Calculated properties

DFT (r2SCAN) gives the point defect H_O (site 8 of 8) in β-NbBiO₄ (H doping level: 6.25%) a lattice parameter along the a axis of 5.555 angstrom, a b lattice parameter of 7.731 angstrom, a unit cell dimension c of 7.801 angstrom, a ⟨d_NN⟩ (dopant site, 3-fold coordination) of 2.311 angstrom and a change in average atomic volume of -0.980 %.

hybrid DFT (HSE06) gives the (112̄0) facet of In₃Te₂ in No. 166 (4.3 Å thick) a VBM depth below vacuum of 4.96 eV.

PET-MAD-S 1.6 (machine-learned potential) gives the point defect Va_C× in a sheet of Ti₂CF₂ (45-atom supercell, elemental reference states) a defect formation enthalpy ΔH_f of 2.59 eV.

PET-OMAD-S (machine-learned potential) gives GaHf₃N in No. 63 a ΔE_f of -1.12 eV per atom.